Computed values

With GGA-PBE, we obtain for ZnSnPAs in Cc, No. 9 a closest atom–atom distance of 2.393 Å.
With GGA-PBE, we obtain for Mg substituting for In in InGaAlP3 in P3m1 (under +1% of biaxial strain in the (0001) plane (on the ordered crystal's own axes), 1 in 4) (remark: doubtful: it includes the strain energy of another functional's geometry) an energy of substitution of 0.07 eV.
With PBE+D3(BJ), we obtain for TiSSe in P3m1, No. 156 a N(E) within ~0.2 eV of EF of 0.259 states/eV per atom.
With PBE+D3(BJ), we obtain for the (101) surface of Bi2O2Te in I4/mmm (11.5 Å film) an IP of 3.96 eV.
With GGA-PBE, we obtain for N substituting for O (next to 1 Ge and 2 Ti) in HfTi2GeO8 in P2/m (1 in 16) a total spin moment ms of the cell of 1 μ_B and a largest atomic spin magnetic moment of 0.586 μ_B.
With GGA-PBEsol, we obtain for a (110) thin film of zirconium carbide (ZrC) (approximately 8 Å thick, with Ti on the outermost Zr sites) a vacuum work function of 4.12 eV.
Calculations on the (11-20) face of yttrium monotelluride (YTe) in P6_3/mmc, No. 194 (6.4-Å-thick slab) with GGA-PBE yield a surface energy per unit area of 0.73 J/m².
Calculations on a (001) thin film of WGeSi (film thickness ca. 12 Å, Miller indices {110} in the underlying tetragonal lattice, Pt substitution at the outermost Ge positions) with GGA-PBEsol yield a computed electronic band gap of 0.00 eV.
With GGA-PBE, we obtain for the In-Ga-Bi compound InGa2Bi3 in I-4m2, No. 119 a lowest optical phonon frequency at Γ (imaginary shown as negative) of 27.66 cm⁻¹.
With GGA-PBE, we obtain for SnZnSeTe in R3m a N(E) within ~0.2 eV of EF of 0.202 states/eV per atom and an average vF of 6.433 10⁵ m/s.
Calculations on HfZrTi2O8 in P1 with GGA-PBE yield a V/N of 11.1 A^3/atom.
With GGA-PBE, we obtain for a V_S^{0} center (next to 3 Sn) in tungsten tin sulfide (WSn3S8) in R-3m, No. 166 (24-atom cell, chemical potentials of the pure elements) a formation energy E_f of -0.68 eV.